Task: estimate the ωB97M-V/SMD//B3LYP-D4 with no outer waters result for [Co(C6H4N3)(H2O)5]+ in water (octahedral, quartet, ligand bound by 1 ring N; ligand, in any protonation state: benzotriazole).
Answer: intrinsic atomic orbital charge on Co 1.42 e, intrinsic atomic orbital charge on the benzotriazole ligand -0.74 e, mean intrinsic atomic orbital charge per water ligand 0.07 e, intrinsic atomic orbital charge on the most positive H 0.436 e and spin population on Co 2.79

Q: What does optB88-vdW//r2SCAN+rVV10 give for the reaction [I]* + Hf(NMe2)4 → NMe2* + [I]Hf(NMe2)3 (Hf(NMe2)4 = tetrakis(dimethylamido)hafnium) at a full inhibitor layer of iodoethane (bound by EtI → C2H4* + I* + ½ H2; 2.5 per nm²) on clean Ru(0001) (1.57 nm² cell) (remark: not checked against measurements)?
A: The reaction energy (from the separated reactants to the adsorbed products) is 0.17 eV and the reaction energy (from the separated reactants to the separated products) is 1.36 eV.